Computed values

r2SCAN+rVV10 run on Fm-3m KCl(100) on Pm-3m CsPbF3(100) finished: work of separation = 0.291 J m⁻², d_min (film–substrate) = 2.65 angstrom, dipole potential step across the interface = 0.947 eV
r2SCAN+rVV10 with HSE06 band edges run on trigonal MgBr2(0001) deposited on tetragonal HgCdTe2(001) [zincblende (100)] finished: VBO (film − the substrate) = -2.99 eV, CBO (film − the substrate) = 2.04 eV
r2SCAN+rVV10 with HSE06 band edges run on P-3m1 Ag2F(01-11) on C2/m Ga2O3(100), fit 2 (remark: this method failed a lab check: a barrier's change between two metals on one substrate) finished: Schottky barrier Φ_n = 0.685 eV, Schottky barrier Φ_p = 3.48 eV
r2SCAN+rVV10 run on fluorite-type PtIn2(111) deposited on cubic BeS(111)A, coincidence cell 2 finished: d_min (film–substrate) = 2.56 angstrom, dipole potential step across the interface = 0.144 eV
r2SCAN+rVV10 with HSE06 band edges run on cubic GaSb(110) deposited on rhombohedral RbTmS2(10-14) (remark: 4f levels left out) finished: VBO (film − the substrate) = 1.87 eV, CBO (film − the substrate) = -0.697 eV
r2SCAN+rVV10 run on Fm-3m BaO(100) on Fm-3m KCl(100) finished: work of separation = 0.247 J m⁻², d_min (film–substrate) = 3.27 angstrom, dipole potential step across the interface = 0.107 eV
r2SCAN+rVV10 with HSE06 band edges run on cubic LiBr(100) deposited on orthorhombic Sb2S3(100) finished: VBO (film − the substrate) = -1.13 eV, CBO (film − the substrate) = 3.22 eV
r2SCAN+rVV10 with HSE06 band edges run on R-3c Al2O3(01-12) on P63mc AlN(10-10) finished: VBO (film − the substrate) = -1.45 eV, CBO (film − the substrate) = 1.10 eV
r2SCAN+rVV10 with HSE06 band edges run on monoclinic InTaO4(010) deposited on chalcopyrite CuBS2(101) finished: VBO (film − the substrate) = -2.74 eV, CBO (film − the substrate) = -0.118 eV
r2SCAN+rVV10 with HSE06 band edges run on vertical PtSe2/MoSi2N4 heterostructure of monolayers finished: CBO (top layer − the bottom layer) = -0.497 eV
r2SCAN+rVV10 with HSE06 band edges run on tetragonal RbN3(112) deposited on tetragonal KN3(112) finished: VBO (film − the substrate) = -0.0677 eV, CBO (film − the substrate) = -0.0289 eV
r2SCAN+rVV10 run on cubic LiBr(100) deposited on trigonal AgScSe2(10-14), coincidence cell 2 finished: work of separation = 0.472 J m⁻², d_min (film–substrate) = 2.46 angstrom, dipole potential step across the interface = -0.350 eV
r2SCAN+rVV10 with HSE06 band edges run on fcc Pt(110)/CaFe2O4-type SrIn2O4(001) contact (remark: this method failed a lab check: a barrier's change between two metals on one substrate) finished: Schottky barrier Φ_n = 0.946 eV, Schottky barrier Φ_p = 2.54 eV
r2SCAN+rVV10 with HSE06 band edges run on cubic ZnSe(100) deposited on mullite-type Bi2Al4O9(001), coincidence cell 3 finished: VBO (film − the substrate) = 1.87 eV, CBO (film − the substrate) = 0.348 eV
DFT-r2SCAN run on hexagonal KBeAs [P63/mmc, hexagonal] finished: cell volume per atom = 23 Å^3/atom
DFT-r2SCAN run on stack with a mixed oxide of scandium (75%) and niobium (25%) between amorphous SiO2 and amorphous HfO2 (remark: a learned potential made the glass) finished: Vth change = -0.209 V, added stack thickness Δt = 2.43 angstrom, formation energy per cation from the crystalline oxide = 0.171 eV